First-principles data

AgF4La (P4/mmm, No. 123) by r2SCAN meta-GGA (remark: without LO-TO splitting) → highest zone-center phonon frequency 377 cm⁻¹
CoPt3 (P4/nmm, No. 129) by r2SCAN meta-GGA (remark: doubtful; without LO-TO splitting) → highest zone-center phonon frequency 243 cm⁻¹
GeHfNb2Si2Ti3 (Amm2, No. 38) by PET-MAD-S 1.6 (machine-learned potential) (remark: without LO-TO splitting) → highest zone-center phonon frequency 399 cm⁻¹
Hf7Mo (I4/mmm) by PET-OMat-S (machine-learned potential) (remark: without LO-TO splitting) → highest zone-center phonon frequency 147 cm⁻¹
ZrNi2Si5 (I4/mmm) by MACE-MPA-0 (machine-learned potential) (remark: without LO-TO splitting) → highest zone-center phonon frequency 350 cm⁻¹
C16H6N4O4 (P21), at 1.5 GPa by r2SCAN+D3(BJ) (remark: without LO-TO splitting) → highest zone-center phonon frequency 3299 cm⁻¹
AlMg3Pd4 (I4/mmm, No. 139) by DFT (PBEsol) (remark: without LO-TO splitting) → highest zone-center phonon frequency 316 cm⁻¹
Ba3ZnAlSn2 (Imm2) by PET-MAD-S 1.6 (machine-learned potential) (remark: without LO-TO splitting) → highest zone-center phonon frequency 267 cm⁻¹